Calculations on LaAuCdSb2 in P3m1 with GGA-PBEsol yield a volume of 28.8 Å³ per atom.

Calculations on Sr2AlO3H in I4mm (under 12 GPa pressure) with r2SCAN+rVV10 yield a volume of 11.7 Å³ per atom.

Calculations on Zn2Cd3Te5 in I-4m2 with GGA-PBEsol yield an elastic Debye temperature of 181.3 K.

Calculations on CuIn3Sb2S2 in P-4m2 with HSE06 yield an elastic constant C44 of 28.72 GPa, a Poisson's ratio (Hill average) of 0.314, a longitudinal speed of sound in a polycrystal of 3.919 km/s, a transverse speed of sound in a polycrystal of 2.043 km/s and an elastic Debye temperature of 224.6 K.